Formula & Space group & experiment & Theory & Remark & Result \\
\hline
Ta2AgCl12 & P-1 & - & DFT-LDA & doubtful: it includes the strain energy of another functional's geometry & ΔH$_f$ -1.31 eV per atom \\
cesium hydride (CsH) & P6$_3$/mmc, no. 194 & CsH (Fm-3m): refractive index = 1.28 (at 589 nm) & r2SCAN meta-GGA & - & minimum optical phonon frequency ω$_{min}$ at the Γ point (imaginary modes negative) 43.44 1/cm; mean clamped-ion dielectric constant 2.939; long-wavelength refractive index n$_∞$ averaged over polarisation directions 1.714; signed birefringence (n$_ε$ − n$_ω$) 0.028 \\